formula & symmetry & method & net magnetization [μB per atom] \\
\hline
ferrous pyrophosphate & P-1 & r2SCAN+U & 0.0 \\
HfCa6Se8 & Fm-3m & r2SCAN+rVV10 & 0.0 \\